{"compound": "CNSc4Sn2", "space_group": "P-3m1, No. 164", "method": "DFT (r2SCAN)", "states at Fermi level with spin-orbit coupling [per eV per atom]": 0.40}